RhTe2 (P-3m1): theory against experiment

Density
- calculated, LDA: 8.67 g/cm³
- measured: 8.26 g/cm³ (X-ray density)